Computed values

Formula & Case & Method & Remark & Result \\
\hline
Ni(cyclo[C(CHCH3)CHCHCHCH]) adsorbed on Al/Ni-terminated NiAl(110) & - & rev-vdW-DF2 & - & shortest bond from adsorbate Ni to surface Ni 2.35 Å; shortest bond from adsorbate Ni to surface Al 2.42 Å; shortest bond from adsorbate C to surface Al 2.11 Å; longest C-C bond length within the adsorbate 1.53 Å; longest Ni-C bond length within the adsorbate 2.21 Å \\
Ni(tmeda)Cl adsorbed on Ni(111) & tmeda: tetramethylethylenediamine & rev-vdW-DF2 & some starts fell apart, so it may be short-lived & shortest bond from adsorbate Ni to surface Ni 2.38 Å; shortest bond from adsorbate Cl to surface Ni 2.22 Å; longest Ni-N bond length within the adsorbate 2.16 Å; longest C-N bond length within the adsorbate 1.49 Å; C-C bond length within the adsorbate 1.51 Å; Ni-Cl bond length within the adsorbate 2.42 Å \\
Ni(acac)2 adsorbed on Ni/Si-terminated NiSi(111) precovered with 2.6 Si per nm² & 1.54 nm² cell, acac: acetylacetonate & rev-vdW-DF2 & - & shortest bond from adsorbate Ni to surface Ni 2.53 Å; shortest bond from adsorbate O to surface Si 1.74 Å; shortest bond from adsorbate C to surface Si 1.98 Å; longest C-C bond length within the adsorbate 1.52 Å; longest Ni-O bond length within the adsorbate 2.15 Å; longest C-O bond length within the adsorbate 1.48 Å \\
Ni(CO)₄ adsorbed on Ni-terminated δ-Ni₂Si(100) (axes b < a < c) & - & rev-vdW-DF2 & some starts fell apart, so it may be short-lived & shortest bond from adsorbate Ni to surface Ni 2.50 Å; shortest bond from adsorbate C to surface Ni 1.83 Å; longest Ni-C bond length within the adsorbate 2.05 Å; longest C-O bond length within the adsorbate 1.17 Å \\